DFT results

Crystal	Symmetry	System	Method	Remark	Result
Mg3Cu3In	No. 166	at the lattice parameters of Mg3Rh3In	HISS	doubtful	density of states within about 0.2 eV of the Fermi energy 0.293 states/eV per atom
Ba2TiSnS6	No. 148	-	MS2	doubtful: it includes the strain energy of another functional's geometry	BaSnS3–BaTiS3 mixing energy (R-3c endmembers as reference) 24.93 meV atom⁻¹
Bi2Sb2SSeTe4	No. 8	-	mTASK	-	me* 0.18 m_0
Ti5C2N3	P-6m2	-	optB86b-vdW	-	density of states within about 0.2 eV of the Fermi energy 0.848 states/eV per atom